Relaxed structures from a DFT study of Ti on Ge's site at the 90° Shockley partial in Ge (Fd-3m)

They can include metastable forms and reference structures, such as a clean host or a free molecule. Learned potentials proposed many of the starting structures, and made any amorphous part.

The defect in the dipole's cell (Ge575Ti), relaxed in r2SCAN:
576
Lattice="19.6782 -19.7375 0.0104 21.9969 19.7375 -0.0297 0 0 16.0607" pbc="T T T"
Ge 20.504 -16.854 0.015
Ge 22.785 -16.017 0.013
Ge 15.736 -13.563 0.012
Ge 22.695 -13.559 0.009
Ge 18.055 -12.736 0.013
Ge 24.973 -12.693 0.006
Ge 11.015 -10.296 0.019
Ge 18.023 -10.269 0.009
Ge 24.946 -10.251 0.003
Ge 20.345 -9.45 0.007
Ge 20.375 -6.988 0.008
Ge 27.268 -6.994 -0.006
Ge 15.734 -6.159 0.002
Ge 22.7 -6.165 0.004
Ge 29.575 -6.192 0.016
Ge 8.614 -6.144 0.009
Ge 15.835 -3.689 0.003
Ge 22.805 -3.703 0.005
Ge 29.61 -3.747 0.025
Ge 3.829 -2.877 0.02
Ge 18.208 -2.879 0.002
Ge 25.138 -2.881 -0.004
Ge 18.522 -0.427 0.009
Ge 1.127 0.416 0.031
Ge 20.856 0.416 -0.01
Ge 35.525 2.822 0.003
Ge 7.672 2.918 -0.005
Ge 21.152 2.869 0.001
Ge 14.357 3.02 0.016
Ge 30.623 3.584 0.039
Ge 23.5 3.7 0
Ge 37.827 3.709 -0.005
Ge 16.66 3.765 0.003
Ge 30.652 6.087 0.014
Ge 16.72 6.201 0.006
Ge 23.609 6.163 -0.003
Ge 33 6.935 -0.011
Ge 19.026 7.005 -0.002
Ge 25.952 6.974 0.001
Ge 25.984 9.444 -0.004
Ge 12.153 9.457 -0.013
Ge 19.045 9.454 0.002
Ge 14.451 10.256 0.026
Ge 21.349 10.284 0.007
Ge 28.319 10.26 0.01
Ge 21.314 12.742 -0.008
Ge 28.291 12.738 -0.005
Ge 16.717 13.509 -0.015
Ge 23.62 13.565 -0.012
Ge 23.522 16.026 -0.013
Ge 18.891 16.843 -0.012
Ge 3.494 -0.413 0.082
Ge 7.949 0.45 0.072
Ge 14.43 12.689 0.057
Ge 31.92 -2.985 0.152
Ge 13.925 0.642 0.274
Ge 32.482 -0.643 0.68
Ge 11.605 0.649 1.304
Ge 34.792 -0.629 1.722
Ge 11.042 3.002 1.841
Ge 12.2 -6.082 1.943
Ge 12.235 -3.576 1.874
Ge 24.341 0.404 1.937
Ge 8.714 7.067 1.937
Ge 17.047 -16.85 2.021
Ge 19.341 -16.012 2.024
Ge 19.236 -13.556 2.018
Ge 26.123 -13.527 1.998
Ge 14.506 -12.794 2.018
Ge 21.538 -12.731 2.015
Ge 14.507 -10.297 2.01
Ge 21.504 -10.274 2.011
Ge 28.373 -10.249 1.982
Ge 16.844 -9.463 2.019
Ge 30.684 -9.494 2.001
Ge 9.842 -9.437 2.025
Ge 23.806 -9.44 2.012
Ge 30.681 -7.075 2.008
Ge 16.877 -6.983 2.022
Ge 23.835 -6.988 2.011
Ge 9.846 -6.926 2.012
Ge 19.222 -6.17 2.017
Ge 26.145 -6.172 2.003
Ge 5.033 -3.688 2.034
Ge 19.328 -3.703 2.02
Ge 26.238 -3.719 2.005
Ge 35.219 -3.018 2.009
Ge 21.677 -2.876 2.009
Ge 28.549 -2.913 2.042
Ge 7.355 -2.826 2.043
Ge 14.68 -2.816 1.987
Ge 28.808 -0.451 1.96
Ge 21.968 -0.422 1.99
Ge 17.492 0.424 2.038
Ge 39.368 0.425 1.986
Ge 4.263 2.887 2.014
Ge 17.719 2.881 2.015
Ge 24.659 2.858 1.994
Ge 34.173 3.532 2
Ge 27.054 3.644 1.989
Ge 20.041 3.705 2.01
Ge 6.508 3.769 1.98
Ge 13.271 3.898 1.997
Ge 27.129 6.127 1.997
Ge 34.162 6.053 1.992
Ge 20.146 6.162 2.007
Ge 13.297 6.303 2.01
Ge 29.492 6.92 2.038
Ge 15.607 7.035 2.014
Ge 22.467 6.992 2.005
Ge 29.51 9.425 2.014
Ge 15.609 9.462 2.025
Ge 22.503 9.454 2.005
Ge 17.901 10.281 2.008
Ge 24.824 10.28 2.002
Ge 17.864 12.725 2.006
Ge 24.795 12.747 2
Ge 20.151 13.559 2
Ge 27.116 13.58 2.003
Ge 20.05 16.01 1.991
Ge 22.33 16.849 1.992
Ge 22.015 19.311 2.002
Ge 32.967 -6.28 2.102
Ge 15.178 -0.385 2.085
Ge 4.668 0.435 2.088
Ge 31.713 2.761 2.113
Ge 32.954 -3.857 2.161
Ge 7.083 -0.355 2.196
Ge 31.102 0.353 2.415
Ge 11.741 -0.356 3.607
Ge 35.757 0.355 3.826
Ge 11.131 -2.764 3.909
Ge 38.171 -0.431 3.933
Ge 27.665 0.38 3.938
Ge 9.886 3.854 3.861
Ge 9.871 6.277 3.92
Ge 20.513 -16.849 4.031
Ge 22.791 -16.009 4.031
Ge 15.728 -13.582 4.021
Ge 22.691 -13.559 4.023
Ge 18.049 -12.75 4.023
Ge 24.978 -12.728 4.016
Ge 11.014 -10.304 4.025
Ge 18.024 -10.283 4.021
Ge 24.938 -10.284 4.015
Ge 20.345 -9.461 4.019
Ge 27.23 -9.466 3.998
Ge 13.34 -9.428 4.007
Ge 20.378 -6.999 4.018
Ge 27.234 -7.04 4.01
Ge 13.353 -6.923 3.985
Ge 29.543 -6.307 4.013
Ge 22.697 -6.168 4.016
Ge 8.684 -6.055 4.03
Ge 15.715 -6.13 4.026
Ge 29.57 -3.902 4.026
Ge 36.333 -3.77 4.042
Ge 22.802 -3.711 4.012
Ge 15.79 -3.648 4.034
Ge 8.671 -3.533 4.023
Ge 3.799 -2.887 4.031
Ge 18.185 -2.864 4.029
Ge 25.125 -2.889 4.007
Ge 3.475 -0.423 4.036
Ge 25.352 -0.433 3.982
Ge 1.149 0.426 4.01
Ge 20.874 0.415 4.033
Ge 28.165 2.812 4.035
Ge 35.487 2.825 3.98
Ge 14.293 2.908 3.981
Ge 21.166 2.87 4.014
Ge 7.62 3.017 4.014
Ge 16.606 3.711 4.018
Ge 23.515 3.697 4.002
Ge 37.809 3.687 3.989
Ge 16.698 6.165 4.02
Ge 23.621 6.166 4.009
Ge 33 6.924 4.011
Ge 19.008 6.982 4.013
Ge 25.967 6.979 4.002
Ge 12.158 7.072 4.014
Ge 19.035 9.434 4.01
Ge 12.147 9.491 4.019
Ge 26.003 9.46 4.006
Ge 14.458 10.246 4.037
Ge 21.338 10.272 3.999
Ge 28.344 10.294 4.012
Ge 21.305 12.731 4.007
Ge 28.339 12.792 4.005
Ge 16.716 13.525 4.023
Ge 23.609 13.554 4.006
Ge 23.502 16.012 3.999
Ge 18.897 16.857 3.993
Ge 18.501 -0.411 4.086
Ge 14.035 0.446 4.063
Ge 30.61 3.573 4.148
Ge 30.646 6.079 4.08
Ge 14.446 12.668 4.074
Ge 31.799 -3.005 4.182
Ge 8.049 0.628 4.3
Ge 31.237 -0.652 4.719
Ge 10.359 0.64 5.341
Ge 28.917 -0.646 5.749
Ge 39.348 0.412 5.941
Ge 10.92 2.982 5.869
Ge 17.017 -16.862 6.032
Ge 19.32 -16.027 6.036
Ge 19.224 -13.567 6.034
Ge 26.122 -13.51 6.038
Ge 14.554 -12.741 6.028
Ge 21.528 -12.742 6.032
Ge 14.529 -10.263 6.014
Ge 21.493 -10.285 6.03
Ge 28.384 -10.259 6.001
Ge 23.796 -9.458 6.022
Ge 30.683 -9.461 6.037
Ge 9.848 -9.443 6.033
Ge 16.862 -9.447 6.025
Ge 16.892 -6.978 6.022
Ge 23.816 -7.011 6.025
Ge 30.678 -7.041 6.045
Ge 9.847 -6.937 6.033
Ge 19.234 -6.168 6.024
Ge 26.122 -6.206 6.017
Ge 12.194 -6.09 6.009
Ge 26.182 -3.77 6.02
Ge 5.016 -3.71 6.027
Ge 19.343 -3.707 6.023
Ge 12.222 -3.587 5.984
Ge 28.485 -3.024 6.007
Ge 21.69 -2.877 6.021
Ge 35.169 -2.92 6.028
Ge 7.318 -2.822 6.019
Ge 34.893 -0.451 5.951
Ge 21.985 -0.425 6.032
Ge 24.321 0.413 6.011
Ge 4.27 2.9 6.028
Ge 17.705 2.873 6.028
Ge 24.64 2.864 6.014
Ge 13.23 3.742 5.997
Ge 20.037 3.696 6.019
Ge 27.01 3.685 6.02
Ge 34.315 3.665 6.025
Ge 6.519 3.793 6.042
Ge 34.232 6.141 6.014
Ge 13.264 6.188 6.005
Ge 20.143 6.158 6.02
Ge 27.11 6.156 6.022
Ge 8.731 7.046 5.956
Ge 15.571 6.988 6.028
Ge 22.467 6.983 6.019
Ge 15.581 9.428 6.041
Ge 29.512 9.45 6.021
Ge 22.494 9.45 5.999
Ge 17.879 10.247 6.011
Ge 24.822 10.265 6.016
Ge 17.867 12.691 6.015
Ge 24.79 12.733 6.01
Ge 20.139 13.576 6
Ge 27.109 13.561 6.011
Ge 20.054 16.029 6.003
Ge 22.34 16.855 6.007
Ge 22.037 19.321 5.981
Ge 32.977 -6.266 6.088
Ge 32.953 -3.845 6.142
Ge 14.634 -2.814 6.067
Ge 6.803 -0.384 6.129
Ge 4.5 0.433 6.067
Ge 17.321 0.428 6.095
Ge 31.992 2.799 6.137
Ge 29.467 6.962 6.052
Ge 14.894 -0.347 6.202
Ge 32.614 0.387 6.433
Ge 10.229 -0.389 7.619
Ge 10.853 -2.801 7.915
Ge 27.948 0.342 7.85
Ge 36.039 0.383 7.924
Ge 9.889 3.842 7.911
Ge 20.504 -16.854 8.045
Ge 22.785 -16.017 8.043
Ge 15.736 -13.563 8.042
Ge 22.695 -13.559 8.04
Ge 18.054 -12.736 8.044
Ge 24.974 -12.693 8.037
Ge 11.012 -10.297 8.046
Ge 18.023 -10.269 8.04
Ge 24.947 -10.251 8.033
Ge 13.348 -9.454 8.024
Ge 20.345 -9.45 8.038
Ge 27.249 -9.433 8.008
Ge 13.379 -6.966 8
Ge 20.375 -6.988 8.038
Ge 27.269 -6.994 8.025
Ge 15.733 -6.16 8.032
Ge 22.7 -6.164 8.034
Ge 29.576 -6.192 8.047
Ge 8.615 -6.143 8.039
Ge 36.323 -3.795 8.01
Ge 8.53 -3.666 8.027
Ge 15.834 -3.69 8.032
Ge 22.805 -3.703 8.034
Ge 18.207 -2.881 8.031
Ge 25.137 -2.879 8.025
Ge 18.521 -0.429 8.039
Ge 25.522 -0.435 7.958
Ge 38.342 -0.432 7.985
Ge 20.856 0.413 8.018
Ge 28.21 2.81 7.986
Ge 35.526 2.821 8.034
Ge 7.672 2.92 8.024
Ge 21.152 2.865 8.029
Ge 14.356 3.019 8.046
Ge 23.505 3.683 8.02
Ge 37.828 3.708 8.026
Ge 16.658 3.764 8.033
Ge 23.612 6.141 8.026
Ge 30.652 6.088 8.044
Ge 16.719 6.201 8.036
Ge 9.864 6.264 7.965
Ge 33 6.935 8.019
Ge 12.163 7.037 8.008
Ge 19.026 7.005 8.029
Ge 25.951 6.975 8.033
Ge 26.01 9.448 8.022
Ge 12.157 9.458 8.016
Ge 19.034 9.457 8.018
Ge 21.328 10.311 7.98
Ge 28.339 10.261 8.029
Ge 28.293 12.74 8.024
Ge 21.305 12.763 8.002
Ge 16.719 13.508 8.014
Ge 23.621 13.566 8.019
Ge 23.524 16.026 8.017
Ge 18.894 16.838 8.014
Ge 29.611 -3.747 8.056
Ge 3.83 -2.874 8.05
Ge 3.494 -0.411 8.112
Ge 1.127 0.417 8.061
Ge 7.951 0.452 8.101
Ge 30.622 3.584 8.068
Ge 14.456 10.255 8.053
Ge 14.432 12.688 8.086
Ge 31.921 -2.985 8.183
Ge 13.924 0.641 8.304
Ge 32.483 -0.643 8.711
Ge 11.604 0.65 9.334
Ge 34.793 -0.631 9.753
Ge 12.233 -3.578 9.905
Ge 11.042 3.002 9.871
Ge 19.235 -13.556 10.048
Ge 26.124 -13.526 10.029
Ge 14.506 -12.794 10.048
Ge 21.538 -12.731 10.045
Ge 14.504 -10.297 10.04
Ge 21.504 -10.274 10.042
Ge 28.376 -10.248 10.012
Ge 16.842 -9.463 10.05
Ge 30.689 -9.494 10.032
Ge 23.806 -9.439 10.042
Ge 30.683 -7.076 10.039
Ge 23.835 -6.988 10.041
Ge 9.846 -6.927 10.042
Ge 19.221 -6.171 10.047
Ge 26.144 -6.17 10.033
Ge 12.199 -6.083 9.973
Ge 26.237 -3.717 10.035
Ge 35.222 -3.019 10.039
Ge 21.677 -2.877 10.039
Ge 14.677 -2.82 10.017
Ge 28.807 -0.45 9.99
Ge 21.968 -0.422 10.02
Ge 24.341 0.403 9.967
Ge 39.368 0.422 10.017
Ge 4.264 2.888 10.044
Ge 17.705 2.866 10.045
Ge 24.66 2.857 10.024
Ge 34.173 3.531 10.03
Ge 27.054 3.644 10.019
Ge 20.025 3.676 10.041
Ge 6.508 3.77 10.01
Ge 13.271 3.898 10.027
Ge 20.126 6.126 10.037
Ge 27.13 6.127 10.027
Ge 34.161 6.053 10.023
Ge 13.298 6.303 10.04
Ge 22.443 6.927 10.037
Ge 15.608 7.035 10.044
Ge 8.715 7.068 9.967
Ti 22.508 9.449 10.033
Ge 29.513 9.425 10.045
Ge 17.904 10.281 10.038
Ge 24.885 10.301 10.035
Ge 17.865 12.725 10.036
Ge 24.814 12.764 10.031
Ge 20.152 13.558 10.029
Ge 27.13 13.598 10.033
Ge 20.051 16.009 10.021
Ge 22.33 16.848 10.022
Ge 22.016 19.311 10.032
Ge 17.047 -16.852 10.052
Ge 19.341 -16.013 10.054
Ge 9.843 -9.437 10.056
Ge 16.876 -6.983 10.052
Ge 32.97 -6.281 10.132
Ge 5.041 -3.675 10.064
Ge 19.328 -3.704 10.051
Ge 28.549 -2.912 10.072
Ge 7.363 -2.819 10.073
Ge 15.173 -0.391 10.115
Ge 4.67 0.436 10.118
Ge 17.486 0.412 10.069
Ge 31.712 2.762 10.144
Ge 29.493 6.92 10.068
Ge 15.611 9.462 10.055
Ge 32.956 -3.857 10.191
Ge 7.087 -0.35 10.227
Ge 31.101 0.353 10.445
Ge 11.74 -0.356 11.638
Ge 11.132 -2.765 11.941
Ge 35.758 0.353 11.856
Ge 9.886 3.855 11.892
Ge 24.978 -12.728 12.047
Ge 24.939 -10.284 12.045
Ge 20.344 -9.46 12.049
Ge 27.231 -9.466 12.028
Ge 13.337 -9.429 12.039
Ge 20.377 -6.999 12.049
Ge 27.234 -7.039 12.039
Ge 13.352 -6.924 12.016
Ge 29.544 -6.307 12.043
Ge 22.697 -6.168 12.047
Ge 22.802 -3.711 12.043
Ge 25.124 -2.887 12.038
Ge 25.35 -0.43 12.015
Ge 38.173 -0.435 11.965
Ge 1.149 0.426 12.041
Ge 27.664 0.381 11.968
Ge 35.488 2.824 12.01
Ge 14.291 2.907 12.012
Ge 21.165 2.865 12.046
Ge 7.62 3.019 12.045
Ge 16.603 3.709 12.049
Ge 23.52 3.679 12.042
Ge 37.809 3.686 12.019
Ge 23.624 6.144 12.041
Ge 9.872 6.278 11.951
Ge 33 6.924 12.041
Ge 19.007 6.982 12.043
Ge 25.967 6.98 12.031
Ge 12.159 7.072 12.045
Ge 26.031 9.464 12.043
Ge 28.342 12.794 12.037
Ge 23.608 13.554 12.036
Ge 23.503 16.012 12.029
Ge 18.9 16.851 12.028
Ge 20.513 -16.849 12.061
Ge 22.792 -16.009 12.062
Ge 15.728 -13.583 12.051
Ge 22.691 -13.558 12.053
Ge 18.048 -12.75 12.053
Ge 11.01 -10.304 12.058
Ge 18.023 -10.283 12.051
Ge 8.686 -6.054 12.062
Ge 15.715 -6.131 12.057
Ge 29.571 -3.902 12.056
Ge 36.334 -3.771 12.074
Ge 15.789 -3.65 12.065
Ge 8.672 -3.532 12.055
Ge 3.801 -2.885 12.061
Ge 18.184 -2.866 12.06
Ge 3.476 -0.421 12.067
Ge 18.5 -0.413 12.117
Ge 14.034 0.445 12.094
Ge 20.874 0.411 12.065
Ge 28.164 2.812 12.066
Ge 30.646 6.079 12.111
Ge 16.697 6.164 12.05
Ge 19.019 9.438 12.054
Ge 12.151 9.491 12.051
Ge 14.464 10.245 12.071
Ge 21.314 10.293 12.084
Ge 28.364 10.296 12.054
Ge 14.448 12.667 12.106
Ge 21.295 12.747 12.054
Ge 16.718 13.524 12.054
Ge 31.799 -3.005 12.212
Ge 30.609 3.574 12.179
Ge 8.049 0.631 12.332
Ge 31.237 -0.653 12.749
Ge 10.359 0.64 13.372
Ge 28.917 -0.646 13.779
Ge 10.92 2.982 13.901
Ge 14.529 -10.263 14.044
Ge 28.384 -10.259 14.03
Ge 26.122 -6.206 14.047
Ge 12.194 -6.09 14.041
Ge 12.222 -3.587 14.015
Ge 28.485 -3.024 14.037
Ge 34.892 -0.451 13.982
Ge 24.321 0.413 14.047
Ge 39.349 0.412 13.972
Ge 13.23 3.742 14.028
Ge 20.036 3.696 14.05
Ge 34.231 6.141 14.044
Ge 13.264 6.188 14.037
Ge 20.142 6.158 14.05
Ge 8.731 7.047 13.986
Ge 22.467 6.983 14.044
Ge 24.821 10.265 14.043
Ge 17.866 12.691 14.048
Ge 24.79 12.733 14.04
Ge 27.108 13.561 14.042
Ge 20.054 16.028 14.045
Ge 22.34 16.854 14.038
Ge 22.037 19.321 14.011
Ge 17.017 -16.862 14.062
Ge 19.32 -16.027 14.066
Ge 19.224 -13.567 14.065
Ge 26.122 -13.51 14.069
Ge 14.554 -12.741 14.058
Ge 21.528 -12.742 14.063
Ge 21.492 -10.286 14.06
Ge 23.795 -9.459 14.052
Ge 30.683 -9.461 14.067
Ge 9.848 -9.443 14.071
Ge 16.862 -9.447 14.056
Ge 16.892 -6.978 14.053
Ge 23.816 -7.011 14.055
Ge 30.678 -7.04 14.075
Ge 9.847 -6.937 14.066
Ge 32.977 -6.266 14.118
Ge 19.234 -6.168 14.055
Ge 26.182 -3.77 14.05
Ge 5.016 -3.71 14.058
Ge 19.342 -3.707 14.054
Ge 21.69 -2.877 14.053
Ge 35.169 -2.92 14.058
Ge 7.318 -2.822 14.05
Ge 14.634 -2.815 14.098
Ge 21.985 -0.425 14.066
Ge 4.5 0.433 14.099
Ge 17.32 0.428 14.126
Ge 4.27 2.9 14.059
Ge 17.704 2.872 14.058
Ge 24.64 2.864 14.06
Ge 27.01 3.684 14.052
Ge 34.315 3.665 14.055
Ge 6.519 3.793 14.073
Ge 27.11 6.155 14.051
Ge 15.571 6.988 14.059
Ge 29.467 6.962 14.084
Ge 15.581 9.428 14.079
Ge 22.493 9.45 14.065
Ge 29.512 9.45 14.068
Ge 17.879 10.248 14.06
Ge 20.139 13.574 14.055
Ge 32.953 -3.845 14.172
Ge 6.803 -0.384 14.159
Ge 14.894 -0.347 14.233
Ge 31.992 2.799 14.168
Ge 32.613 0.387 14.463
Ge 10.228 -0.389 15.651
Ge 10.852 -2.802 15.946
Ge 27.949 0.342 15.881
Ge 9.888 3.842 15.942
Ge 27.247 -9.434 16.038
Ge 13.38 -6.965 16.031
Ge 36.321 -3.794 16.041
Ge 25.523 -0.438 15.991
Ge 38.341 -0.429 16.017
Ge 36.038 0.384 15.955
Ge 28.21 2.81 16.017
Ge 9.864 6.263 15.996
Ge 12.162 7.037 16.039
Ge 13.35 -9.454 16.056
Ge 8.529 -3.667 16.059
